{"formula": "CN adsorbate on the Hf/N-terminated HfN(100) facet", "xc": "rev-vdW-DF2", "remark": "the program warned about an electronic state", "shortest bond from adsorbate C to surface Hf [Å]": 2.39, "shortest bond from adsorbate N to surface Hf [Å]": 2.37, "C-N bond length within the adsorbate [Å]": 1.19}